First-principles data

Compound	Space group	System	Theory	Energy relative to the P3m1 order with 30% unlike pairs [meV/atom]
ordered WS0.75Se1.25	P3m1, No. 156	ordered, space group P3m1, 25% unlike pairs	PBE+D3(BJ)	3.259